When CdSb (Pbca) is measured, the electron mass is 0.15 m_e and the electron mass is 0.15 m_e (density-of-states). r²SCAN+rVV10 predicts that cadmium monoantimonide (#61) has a me*[001] of 0.15 mₑ, an electron effective mass along [010] of 0.16 mₑ and an electron m* (∥ a) of 0.18 mₑ.

HSE06 gives Tl2PtBrCl3 (#38) a calculated band gap of 2.24 eV.

r²SCAN + SOC predicts that GaV4S8 (F-43m) has a mL(V) with spins along the a direction of -0.012 Bohr magnetons.

r2SCAN gives the La-Ni compound LaNi2 (#12) a L* (CIELAB colour) of 79, a CIE a* of 0.00, a b* of 0.00 and a C* of 0.00.

r²SCAN+U predicts that NaCaFe2Si4O12 (#1) has an EFG Vzz (Na) of 1.12 ×10²¹ V/m², an asymmetry parameter η of the Na EFG tensor of 0.46, a magnitude of CQ(Na) of 2.82 MHz, a highest ν_NQR(Na) of 1.46 MHz, an EFG Vzz (Ca) of 4.54 ×10²¹ V/m² and an asymmetry parameter η of the Ca EFG tensor of 0.58.

r2SCAN gives the Ba-Au-Al compound BaAu3Al2 (#63) an EFG Vzz (Ba) of -6.59 ×10²¹ V/m², an asymmetry parameter η of the Ba EFG tensor of 0.51, a magnitude of CQ(Ba) of 37.6 MHz, a highest ν_NQR(Ba) of 19.6 MHz, an EFG Vzz (Al) of 0.96 ×10²¹ V/m² and an asymmetry parameter η of the Al EFG tensor of 0.68.

r2SCAN predicts that the Zr-Zn-Al compound Zr12Zn3Al (#123) has an unscreened Drude plasma energy of 3.18 eV, a lowest bulk plasmon energy of 16.15 eV, a −Re(ε)/Im(ε) at a wavelength of 633 nm of 0.20, a total solar absorptance of an opaque surface of 37 %, a daylight transmission at 10 nm thickness of 22 % and a spectral width of the hyperbolic regime of 0.00 eV.

r2SCAN gives the Y-Rh-In compound Y4RhIn (#216) an average QTAIM charge of Y of 1.15 e, an average QTAIM charge of Rh of -2.78 e and an average QTAIM charge of In of -1.71 e.

r²SCAN+rVV10 gives the barium strontium arsenide Ba2SrAs2 (#164) a V/N of 36.0 Å³ per atom.

r2SCAN gives copper selenophosphate (#121) an elastic constant C11 of 98.5 GPa, an elastic constant C12 of 57.6 GPa, an elastic constant C13 of 60.9 GPa, an elastic constant C33 of 94.9 GPa, an elastic constant C44 of 42.3 GPa and an elastic constant C66 of 40.7 GPa.

r²SCAN+rVV10 gives the 121Sb Mössbauer parameters of Ba2PbSbAs (#11) a δIS (Sb, rel. to InSb) of -0.14 mm/s, an electric quadrupole interaction parameter eQV_zz for antimony of 14.33 mm/s, an EFG Vzz (Sb) of -32.7 ×10²¹ V/m² and an asymmetry parameter η of the Sb EFG tensor of 0.49.

r²SCAN+rVV10 shifted to the HSE06 gap gives C8H8O4F2 (#2) a n∞ of 1.78, an ε∞ of 3.17, a RI at 589 nm of 1.89, a Δn (long-wavelength limit) of 0.666, a birefringence at a wavelength of 589 nm of 0.896 and an absorption threshold for vertical transitions at α = 1 μm⁻¹ of 3.32 eV.

r2SCAN predicts that the Zr-Ru-Al compound ZrRuAl (#63) has a magnitude of CQ(Ru) of 35.3 MHz, a highest ν_NQR(Ru) of 9.95 MHz, an EFG Vzz (Al) of 3.76 ×10²¹ V/m², an asymmetry parameter η of the Al EFG tensor of 0.37, a magnitude of CQ(Al) of 13.3 MHz and a highest ν_NQR(Al) of 3.90 MHz.

r2SCAN predicts that the La-Co-Ga compound La3CoGa5 (#189) has an intraband plasma frequency of 2.20 eV, an rms Fermi velocity ⟨v_F²⟩^(1/2) of 2.46 ×10⁵ m/s, a ρλ of 27.7 ×10⁻¹⁶ Ω m², a lowest plasma frequency ωp of 1.78 eV, a largest intraband plasma frequency of 2.38 eV and a ρ × λ (best axis) of 23.2 ×10⁻¹⁶ Ω m².

r²SCAN+rVV10 gives diarsenic pentasulfide (#15) a band gap pressure coefficient of -137 meV/GPa, a calculated dE_g/d ln V of 1.77 eV, a calculated aV (lowest direct gap) of 0.52 eV and a bulk modulus of 12.9 GPa.

r2SCAN predicts that the Cr-Fe-Rh compound CrFe2Rh (#119) (remark: metallic, and in good metals electrons carry most of the heat) has a B/G ratio of 2.40, a longitudinal acoustic velocity of 5.44 km/s, a S-wave velocity VS of 2.82 km/s, a Debye velocity of 3.15 km/s, a θD of 399 K and a lower limit of lattice thermal conductivity of 1.1 W m⁻¹ K⁻¹.

r2SCAN predicts that Ag3PS3 (#14) has an EFG Vzz (P) of -11.0 ×10²¹ V/m² and an asymmetry parameter η of the P EFG tensor of 0.13.

r2SCAN predicts that CuAsSe (P-3m1) has a PDOS(EF) of copper 3d orbitals per eV per atom of Cu of 0.15, a PDOS(EF) of arsenic 4s orbitals per eV per atom of As of 0.056, a PDOS(EF) of arsenic 4p orbitals per eV per atom of As of 0.30 and a PDOS(EF) of selenium 4p orbitals per eV per atom of Se of 0.28.

r2SCAN predicts that the lithium gadolinium gold oxide LiGd4AuO8 (#65) has a net magnetization of 0.00 Bohr magnetons per atom.

r2SCAN gives the Ti-Mn compound TiMn2 (#194) a ρλ along the worst axis of 42.3 ×10⁻¹⁶ Ω m².

r2SCAN predicts that the Cu-Au compound CuAu2 (#139) has an average QTAIM charge of Cu of 0.39 e and an average QTAIM charge of Au of -0.19 e.

r2SCAN gives the Ta-Ru-Ga compound TaRu5Ga4 (#123) an absorptive part ε2 of the interband dielectric function averaged from 800 to 2500 nm of 21.

r²SCAN+rVV10 predicts that NpSe2I2 (C2/m) has a DOS effective mass m*_DOS (holes) of 6.3 mₑ, a VB effective density of states at 300 K of 3.9e+20 cm^-3 and a splitting between the top valence band and the next same-spin band of 0.00 eV.

r2SCAN predicts that Sc2NiPt (Amm2) has a shortest Ni–Pt distance of 2.64 Å, a shortest Sc–Ni distance of 2.66 Å and a shortest Sc–Pt distance of 2.70 Å.

r2SCAN predicts that the Pt-Cu-Au compound PtCu4Au (#47) has a density of electronic states at εF of 0.29 per eV per atom.

r2SCAN predicts that Mg2Ir2B (Immm) has an average atomic basin volume of magnesium from Bader analysis of 5.8 Å3, an average atomic basin volume of iridium from Bader analysis of 26.2 Å3 and an average atomic basin volume of boron from Bader analysis of 8.3 Å3.

r²SCAN+rVV10 predicts that BaEuH2I2 (#99) has an average atomic basin volume of barium from Bader analysis of 26.0 Å3, an average atomic basin volume of europium from Bader analysis of 21.8 Å3, an average atomic basin volume of hydrogen from Bader analysis of 11.5 Å3 and an average atomic basin volume of iodine from Bader analysis of 43.2 Å3.

r²SCAN+rVV10 gives Rb4PdSbCl12 (#123) a formation enthalpy of -1.57 eV/atom.

r2SCAN gives the Ti-V-Al compound Ti2V3Al3 (#47) a PDOS(EF) of titanium 3d orbitals per eV per atom of Ti of 0.61, a PDOS(EF) of vanadium 3d orbitals per eV per atom of V of 0.58 and a PDOS(EF) of aluminum 3p orbitals per eV per atom of Al of 0.12.

r²SCAN+rVV10 predicts that ordered Cs0.5Rb0.5GdS2 (#187) has a Cs 5p orbital occupancy per atom of 5.9, an occupied Cs 5p band center relative to the valence band maximum of -7.86 eV, a Rb 4p orbital occupancy per atom of 6.0, an occupied Rb 4p band center relative to the valence band maximum of -10.03 eV, a Gd 5d orbital occupancy per atom of 1.8 and a Gd 4f orbital occupancy per atom of 7.1.

r2SCAN predicts that BaSm2Ti3O10 (Cmcm) has a compression modulus of 148 GPa.

r2SCAN predicts that the V-Mn-Al compound VMnAl (#107) has a σ_abs/V for a small spherical nanoparticle in water at λ = 400–700 nm of 11 μm²/μm³ and a σ_abs/V for a small spherical nanoparticle in water at λ = 700–1350 nm of 4.6 μm²/μm³.